Simulation summary

When Al4NPAs2 [P-4m2, No. 115] is calculated with r2SCAN meta-GGA, the volume is 18 Å^3/atom.

When La2ZnPdO6 [R-3, No. 148] is calculated with r2SCAN meta-GGA, the volume is 12 Å^3/atom.

We ran HSE06 hybrid DFT on Pb6S5Se [P-3m1, No. 164] and found that its volume is 27 Å^3/atom.

When Ta2Nb [I4/mmm] is calculated with WC, the volume is 18 Å^3/atom.

We ran HSE06 hybrid DFT on CsRbH2I4 [I422, No. 97] and found that its volume is 42 Å^3/atom.

We ran DFT (PBEsol) on Cd3Mg2Te5 [Imm2] and found that its volume is 34 Å^3/atom.

When Li2SnO3 [Cmmm, No. 65] (uniaxial [100] strain of +2.4%) is calculated with DFT-LDA, the volume is 10 Å^3/atom.

When TaNbAs4 [P1] is calculated with DFT (PBEsol), the volume is 18 Å^3/atom.